silicon (Si) (Fd-3m, no. 227), pure shear stress on the (111) plane in the [11-2] direction; HSE06 on r2SCAN geometries (remark: the same calculation in r2SCAN missed its lab check; a rough estimate, from a coarse k-mesh); theoretical shear strength estimated at the r2SCAN peak-stress strain 9.26 GPa
germanium (Ge) (Fd-3m, no. 227), ordered alloy formed by replacing 1 out of every 2 Ge atoms with Sn, neutral GeSn supercell, space group F-43m, (111)[11-2] shear, all other stress components relaxed; r²SCAN (remark: not checked against measurements; earlier instabilities weren't tested); ideal shear strength (first maximum of the true stress) 3.98 GPa; engineering shear strain at peak shear stress 24.5 %; relative change in ideal shear strength τ_max vs. the pure host -35.8 %
tantalum nitride (TaN) (P-6m2, no. 187), WC structure, sheared on the (0001) plane in the [1-100] direction with 4 GPa superimposed hydrostatic pressure, other stresses relaxed, stress and strain measured from the pressurized state; RPBE (remark: not checked against measurements); ideal shear strength (first maximum of the true stress) 26.2 GPa; engineering shear strain at peak shear stress 15.4 %
indium phosphide (InP) (F-43m, no. 216), pure shear stress on the (111) plane in the [11-2] direction; HSE06 on r2SCAN geometries (remark: the same calculation in r2SCAN missed its lab check); theoretical shear strength estimated at the r2SCAN peak-stress strain 5.23 GPa
zirconia (ZrO2) (P4_2/nmc, no. 137), tetragonal structure, in shear on (010) along [100], other stresses relaxed; GGA-PBEsol (remark: the same calculation in r2SCAN missed its lab check; in r2SCAN an instability sets in before the peak); ideal shear strength (first maximum of the true stress) 24.1 GPa
CaF2 (Fm-3m), fluorite-type structure, in shear on (111) along [11-2], other stresses relaxed; HSE06 on r2SCAN geometries (remark: the same calculation in r2SCAN missed its lab check; in r2SCAN an instability sets in before the peak); theoretical shear strength estimated at the r2SCAN peak-stress strain 8.92 GPa
aluminum arsenide (AlAs) (F-43m, no. 216), pure shear stress on the (111) plane in the [1-10] direction; HSE06 on r2SCAN geometries (remark: the same calculation in r2SCAN missed its lab check); theoretical shear strength estimated at the r2SCAN peak-stress strain 7.57 GPa
silver (Ag) (Fm-3m, no. 225), pure shear stress on the (110) plane in the [1-10] direction; GGA-PBEsol (remark: the same calculation in r2SCAN missed its lab check); ideal shear strength (first maximum of the true stress) 1.66 GPa
SiC (F-43m), in shear on (111) along [11-2], other stresses relaxed; r²SCAN (remark: this method missed its lab check; another distortion may set in much earlier); ideal shear strength (first maximum of the true stress) 33.1 GPa; τ_ideal/G 0.199
aluminum nitride (AlN) (P6_3mc, no. 186), wurtzite, (0001)[2-1-10] shear, all other stress components relaxed; r²SCAN (remark: this method missed its lab check); ideal shear strength (first maximum of the true stress) 20.5 GPa; τ_ideal/G 0.165
ruthenium (Ru) (P6_3/mmc, no. 194), sheared along [1-100] on the (0001) plane with hydrostatic pressure held at 4 GPa, remaining stresses relaxed, stress and strain referenced to the hydrostatically compressed crystal; RPBE (remark: not checked against measurements); ideal shear strength (first maximum of the true stress) 16.6 GPa; engineering shear strain at peak shear stress 12.2 %
zirconium diboride (ZrB2) (P6/mmm, no. 191), AlB2-type phase, under pure shear stress on (0001) along [1-100]; r²SCAN (remark: this method missed its lab check; in r2SCAN an instability sets in before the peak); ideal shear strength (first maximum of the true stress) 42.3 GPa; τ_ideal/G 0.164
MgO (Fm-3m), in shear on (110) along [001], other stresses relaxed; r²SCAN (remark: this method missed its lab check; in r2SCAN an instability sets in before the peak); ideal shear strength (first maximum of the true stress) 45.2 GPa; τ_ideal/G 0.284
gallium arsenide (GaAs) (F-43m, no. 216), ordered alloy formed by replacing 1 out of every 4 As atoms with P, neutral Ga4As3P supercell, space group P-43m, (111)[11-2] shear, all other stress components relaxed; HSE06 on r2SCAN geometries (remark: not checked against measurements; another distortion may set in much earlier; earlier instabilities weren't tested); theoretical shear strength estimated at the r2SCAN peak-stress strain 6.50 GPa
MoSi2 (I4/mmm), C11b structure, under a constant hydrostatic tension of 2 GPa, in shear on (110) along [1-11], other stresses relaxed, stress and strain counted from the hydrostatic state; GGA-PBEsol (remark: not checked against measurements); ideal shear strength (first maximum of the true stress) 28.8 GPa; engineering shear strain at peak shear stress 24.5 %
gallium nitride (GaN) (P6_3mc, no. 186), WZ phase, relaxed shear along [1-100] on (0001), constant P = −2 GPa, τ and γ referenced to the hydrostatic state; HSE06 on r2SCAN geometries (remark: not checked against measurements); theoretical shear strength estimated at the r2SCAN peak-stress strain 22.0 GPa
platinum (Pt) (Fm-3m, no. 225), pure shear stress on the (111) plane in the [-1-12] direction; GGA-PBEsol (remark: the same calculation in r2SCAN missed its lab check; sensitive to the electronic smearing; in r2SCAN an instability sets in before the peak); ideal shear strength (first maximum of the true stress) 6.25 GPa
niobium (Nb) (Im-3m, no. 229), pure shear stress on the (123) plane in the [11-1] direction; GGA-PBEsol (remark: the same calculation in r2SCAN missed its lab check); ideal shear strength (first maximum of the true stress) 9.99 GPa
iridium (Ir) (Fm-3m, no. 225), pure shear stress on the (110) plane in the [1-10] direction; RPBE (remark: the same calculation in r2SCAN missed its lab check; in r2SCAN an instability sets in before the peak); ideal shear strength (first maximum of the true stress) 28.8 GPa
hafnium oxide (HfO2) (P2_1/c, no. 14), baddeleyite-type, a < b < c setting, β = 100°, relaxed (pure) shear on the (011)[100] slip system; r²SCAN (remark: this method missed its lab check; the functionals may not fail in the same way; the crystal gives way abruptly); ideal shear strength (first maximum of the true stress) 11.3 GPa
RuAl (Pm-3m), in shear on (110) along [1-10], other stresses relaxed; GGA-PBEsol (remark: the same calculation in r2SCAN missed its lab check); ideal shear strength (first maximum of the true stress) 17.8 GPa
gallium oxide (Ga2O3) (C2/m, no. 12), β-Ga₂O₃ prototype, setting b < c < a, β = 104°, shear in the (001)[010] slip system, other σij = 0; GGA-PBEsol (remark: the same calculation in r2SCAN missed its lab check); ideal shear strength (first maximum of the true stress) 3.79 GPa
boron nitride (BN) (F-43m, no. 216), pure shear stress on the (111) plane in the [11-2] direction; HSE06 on r2SCAN geometries (remark: the same calculation in r2SCAN missed its lab check); theoretical shear strength estimated at the r2SCAN peak-stress strain 72.7 GPa
zinc oxide (ZnO) (P6_3mc, no. 186), wurtzite, (0001)[2-1-10] shear, all other stress components relaxed; GGA-PBEsol (remark: the same calculation in r2SCAN missed its lab check); ideal shear strength (first maximum of the true stress) 6.82 GPa